Within DD-PBE0 on HSE06 geometries, a complex of Ca substituting for Ga and In substituting for Ga in gallium nitride (charge 0, spin 1/2, about C1 symmetry, nucleus: Ga with 4 N at 1.92 to 1.95 Å, 1.95 Å from the atom with the most spin) is found to have a C_Q(⁶⁹Ga) of 19.9 MHz and a net spin within the atom's Voronoi cell of -0.007 electrons. Within DD-PBE0 on HSE06 geometries, a complex of C substituting for O and Fe substituting for Ga in β-gallium(III) oxide (charge +1, spin 2, on the Ga site with 6 O at a mean 2.00 Å and the O site with 3 Ga at a mean 1.87 Å, about Cs symmetry, nucleus: Ga with 3 O at 1.83 to 1.90 Å and 1 C at 1.99 Å, 3.32 Å from the atom with the most spin, mean of 2 alike) (remark: may be spin-contaminated) is found to have a C_Q(⁶⁹Ga) of -29.4 MHz and a net spin within the atom's Voronoi cell of -0.007 electrons.